- AgCuAl2Se4 (space group I-42m), (100) surface, 11.2 Å film: MS0 calculated lowest direct bandgap 0.987 eV
- CsHIF<sub>7</sub> (space group P-1): DFT-HSE06 calculated lowest direct bandgap 6.633 eV
- 4H-SiC(10-10) surface (space group P6<sub>3</sub>mc), 8.0 Å slab, dangling bonds saturated with H: DFT-r2SCAN calculated lowest direct bandgap 3.155 eV [experimental value: bulk SiC (3C, F-43m): smallest direct gap 6.0 eV (298 K)]
- TiSi<sub>2</sub>C<sub>3</sub>(11-20) surface (space group P3m1), film 6.3 angstroms in thickness: vdW-DF3-opt1 calculated lowest direct bandgap 0.882 eV
- RhKCs<sub>2</sub>Cl<sub>6</sub> (space group Fm-3m): DFT-r2SCAN calculated lowest direct bandgap 2.060 eV
- ScBi3O6 (space group P21/c), (010) surface, 9.2 Å film: DFT-HSE06 calculated lowest direct bandgap 3.320 eV
- HgMgI<sub>2</sub>(11-20) surface (space group R-3m), film 6.1 angstroms in thickness: DFT-HSE06 calculated lowest direct bandgap 3.932 eV
- PdFr<sub>2</sub>H<sub>6</sub> (space group Fm-3m): HISS+SOC calculated lowest direct bandgap 4.666 eV, directional harmonic mean hole mass ⟨1/m<sub>h</sub>*⟩⁻¹ 1.285 m_e
- PtBaTe(11-20) surface (space group P6<sub>3</sub>/mmc), film 4.6 angstroms in thickness: HSE12 calculated lowest direct bandgap 0.866 eV
- MgCd3STe3 (space group P3m1), (11-20) surface, 8.9 Å film: DFT-PBEsol calculated lowest direct bandgap 1.805 eV
- WSrBa<sub>2</sub>O<sub>6</sub> (space group C2/m): rMS-RPBEl calculated lowest direct bandgap 3.321 eV
- MgAg2SiS4 (space group I-42m), (100) surface, 13.7 Å film: DFT-PBEsol calculated lowest direct bandgap 1.279 eV
- SnPbMgS<sub>3</sub> (space group P3m1): HISS calculated lowest direct bandgap 1.078 eV
- Al<sub>2</sub>GaAs<sub>3</sub>(100) surface (space group Pmn2<sub>1</sub>), film 10.0 angstroms in thickness: TASK calculated lowest direct bandgap 1.900 eV
- AuCsH<sub>3</sub> (space group I4/mmm): DFT-PBEsol calculated lowest direct bandgap 2.456 eV
- HfS2 (space group R-3m), sheet, 2 layers: HSEsol calculated lowest direct bandgap 2.874 eV, directional harmonic mean hole mass ⟨1/m<sub>h</sub>*⟩⁻¹ 0.251 m_e
- OsSr<sub>2</sub>H<sub>6</sub>(110) surface (space group Fm-3m), film 10.7 angstroms in thickness: DFT-PBEsol calculated lowest direct bandgap 1.833 eV
- SiSe2 (space group P-4m2), sheet, 2 layers: HSE06+D3 calculated lowest direct bandgap 2.305 eV, directional harmonic mean hole mass ⟨1/m<sub>h</sub>*⟩⁻¹ 0.502 m_e
- monoclinic ordered Rb0.5K0.5SbS2 (space group C2), (100) slab, film 15.2 angstroms in thickness: DFT-r2SCAN calculated lowest direct bandgap 2.039 eV
- YSiTe<sub>3</sub> (space group P-31m), isolated sheet, 3L: HSE06+D3 calculated lowest direct bandgap 1.716 eV
- Lu<sub>2</sub>Ba<sub>3</sub>O<sub>6</sub>(101) surface (space group I4/mmm), film 12.6 angstroms in thickness: HISS+SOC calculated lowest direct bandgap 4.443 eV
- In<sub>3</sub>As<sub>2</sub>Sb(110) surface (space group Cmc2<sub>1</sub>), film 8.6 angstroms in thickness: HISS+SOC calculated lowest direct bandgap 1.706 eV
- CuSe<sub>2</sub>Cl (space group P2<sub>1</sub>/c), isolated sheet, 2L: PBEsol+D3 calculated lowest direct bandgap 0.866 eV [experimental value: bulk CuSe2Cl (P21/c): optical gap 1.6 eV (single crystal, 298 K, spectral reflectance)]
- PdF<sub>4</sub>, (100) surface slab, with a thickness of about 12 Å: DFT-r2SCAN (remark: doubtful: the gap is so narrow that the bands may be crossed or inverted) calculated lowest direct bandgap 0.124 eV
- Cs<sub>3</sub>ClBr<sub>2</sub>(10-10) surface (space group P-3m1), film 8.7 angstroms in thickness: PBEsol+D3(BJ) calculated lowest direct bandgap 3.573 eV
- In5P3Sb2 (space group C2), (100) surface, 14.5 Å film: HISS+SOC calculated lowest direct bandgap 1.593 eV
- Ag<sub>2</sub>MgGeO<sub>4</sub>(100) surface (space group I-4), film 7.5 angstroms in thickness: HSE12s calculated lowest direct bandgap 2.303 eV
- AuCsSe<sub>3</sub>(010) surface (space group C2/c), film 13.1 angstroms in thickness: DFT-HSE06 calculated lowest direct bandgap 2.335 eV
- RaCd2P2 (space group P-3m1), (11-20) surface, 6.6 Å film: DFT-HSE06 calculated lowest direct bandgap 0.987 eV
- Hg<sub>3</sub>Cd<sub>2</sub>STe<sub>4</sub>(010) surface (space group Cm), film 6.8 angstroms in thickness: optPBE-vdW calculated lowest direct bandgap 0.961 eV
- AlScO<sub>3</sub>(010) surface (space group P2<sub>1</sub>/m), film 9.7 angstroms in thickness: HSE12s calculated lowest direct bandgap 5.266 eV
- InAlAsSb (space group Pmn21): HSE12 calculated lowest direct bandgap 1.329 eV